Calculated properties

With DFT-LDA, we obtain for BeZnSe₂ (P-4m2) (remark: doubtful: it includes the strain energy of another functional's geometry) an enthalpy of mixing ΔH_mix from the F-43m end members ZnSe and BeSe of 8.831 meV per atom.
With PET-OMAD-S (machine-learned potential), we obtain for BeZn3Se4 (P-43m) an enthalpy of mixing ΔH_mix from the F-43m end members ZnSe and BeSe of 13.88 meV per atom.